At the HISS level, BaSrGa2Sn2 (#99) (lattice parameters set to BaSrGa2Al2 values) shows a density of states within about 0.2 eV of the Fermi energy of 0.562 states/eV per atom.
At the vdW-DF2 level, HfTaCu (#129) shows a density of states within about 0.2 eV of the Fermi energy of 1.251 states/eV per atom.
According to r2SCAN+SOC, CdSn2Se2Te (P3m1) has a density of states within about 0.2 eV of the Fermi energy of 0.025 states/eV per atom.
At the MS-PBEl level, MgScTi2N (#123) shows a density of states within about 0.2 eV of the Fermi energy of 0.616 states/eV per atom.
According to AM05, BaSnZnSb2 (#36) has a density of states within about 0.2 eV of the Fermi energy of 0.108 states/eV per atom.
At the r2SCAN-L level, white tin (Sn) (uniaxially strained by -1% along [001]) shows a density of states within about 0.2 eV of the Fermi energy of 0.483 states/eV per atom, a mean Fermi velocity ⟨v_F⟩ of 12.33 10⁵ m/s, an energy difference ΔE with respect to the unstrained lattice of -0.060 meV per atom and a longitudinal stress in uniaxial tension (+) or compression (−) of -0.510 GPa.
According to DFT (LDA), Ge3C (#166) has a density of states within about 0.2 eV of the Fermi energy of 0.085 states/eV per atom.
According to DFT (LDA), ordered Sr0.5Ca0.5Ag (#38) has a density of states within about 0.2 eV of the Fermi energy of 0.588 states/eV per atom and a mean Fermi velocity ⟨v_F⟩ of 5.379 10⁵ m/s.